{"compound": "W3Mo2", "space_group": "Fmmm", "system": "(010) surface, 9.0 Å film", "method": "GGA-PBEsol", "remark": "doubtful: it includes the strain energy of another functional's geometry", "surface energy γ [J/m²]": 3.6}
{"compound": "Ge2N2O", "space_group": "Cmc21, no. 36", "system": "(010)-oriented surface, 11.7 Å thick layer", "method": "PBE+D3(BJ)", "remark": "doubtful: it includes the strain energy of another functional's geometry", "surface energy γ [J/m²]": 1.6}
{"compound": "Al", "space_group": "Fm-3m, no. 225", "system": "Si at a substitutional site (SiAl), 1/27 substitution", "method": "revTPSS", "density of states within about 0.4 eV of the Fermi energy [states/eV per atom]": 0.426}
{"compound": "hexagonal VB2", "method": "LAK", "density of states within about 0.4 eV of the Fermi energy [states/eV per atom]": 0.378}